DFT results

Crystal & Space group & System & Method & Remark & Result \\
\hline
Se$_{2}$TaTe$_{2}$W & P3m1 & (0001) biaxial strain, ε = +1% & N12-SX & - & calculated band gap 0.00 eV \\
HgKLiS$_{2}$ & I$\bar{4}$m2 & - & PBEsol & - & hole mass (harmonic mean over directions) 0.384 m_e; shear modulus (Hill average) 10.61 GPa; Young's modulus (Hill average) 28.24 GPa; elastic constant C11 66.21 GPa; elastic constant C12 9.78 GPa \\
I$_{5}$In$_{4}$Rb & I4/m & - & PET-OMAD-S (machine-learned potential) & without LO-TO splitting & highest zone-center phonon frequency 114 cm⁻¹ \\
AcGaO$_{4}$Sr & I4mm & cell parameters taken from SrAcAlO$_{4}$ & HSE06 & - & calculated band gap 4.82 eV \\
Y$_{5}$Zn & P4/mmm & - & r2SCAN & - & resistivity from phonons at 300 K (in the basal plane) 84.91 μΩ cm; resistivity from phonons at 300 K (along c) 160.8 μΩ cm; electron-phonon coupling constant λ 0.622; electrons' mean free path at 300 K 1.994 nm \\
Ba$_{2}$CuO$_{3}$ & Immm & +1% axial strain in the [001] direction & PET-MAD-S 1.6 (machine-learned potential) & - & lowest optical phonon at the zone centre (negative if imaginary) 91.91 cm⁻¹ \\
Ti4GaSn & P-6m2 & - & PBEsol & without LO-TO splitting & highest zone-center phonon frequency 314 cm⁻¹ \\
Rh$_{6}$ScZr & P4/mmm & - & PET-OMat-S (machine-learned potential) & - & formation energy -0.65 eV per atom \\
GaGeMo$_{6}$ & Pm$\bar{3}$ & - & HSE06 & - & calculated band gap 0.00 eV \\
Au$_{6}$Pd & P4/mmm & - & HSE06 & without LO-TO splitting & highest zone-center phonon frequency 163 cm⁻¹ \\
Ba$_{2}$BrCClN$_{2}$ & Cm & - & HSE06 & - & bulk modulus 35 GPa \\
Ga2AlP2As & P-3m1 & on the lattice of In2AlP2As & r2SCAN & without LO-TO splitting & highest zone-center phonon frequency 228 cm⁻¹ \\
HfPdZr$_{2}$ & P4/mmm & - & LDA & doubtful & mean Fermi velocity 3.533 10⁵ m/s \\
AlCo$_{2}$La$_{2}$Si & P4mm & - & PBEsol & without LO-TO splitting & highest zone-center phonon frequency 365 cm⁻¹ \\
As$_{3}$Mg$_{2}$Na$_{4}$SbZn$_{2}$ & Fmm2 & - & PBEsol & - & volume 22.6 Å³ per atom \\
AsBa$_{3}$Br$_{3}$ & Pm$\bar{3}$m & - & LDA & - & lowest optical phonon at the zone centre (negative if imaginary) 19.99 cm⁻¹; birefringence (extraordinary less ordinary index) 0.000 \\